ωB97M(2)//PBE0-D3(BJ) run on the gas-phase reaction RhCp(C2H4)(CO) → RhCp(CO) + C2H4 (remark: not checked against measurements; a ground state's spin is unsure) finished: bond dissociation enthalpy (BDE) at 298 K = 213.8 kJ/mol